formula	case	theory	remark	shortest Cr–O interatomic distance involving the solute [Å]	shortest Cr–Mo interatomic distance involving the solute [Å]	shortest Cr–Al interatomic distance involving the solute [Å]	Cr solute charge from Bader analysis [e]	Hirshfeld magnetic moment on the Cr solute atom [μ_B]	atomic volume of the Cr solute (Voronoi) [Å³]
interfacial Cr in the Mo(110)/Al2O3(0001) coincidence interface (alpha polymorph of Al2O3, Al-terminated)	minimum-energy site, areal solute density 1/0.77 nm⁻², commensurate 11:4 surface cells, θ = 7.1°, ε(Al2O3) = 2.4%, -3.9%	r2SCAN	an idealized interface, with no sites tried inside the Al2O3	1.98	2.60	2.71	0.93	2.90	13.3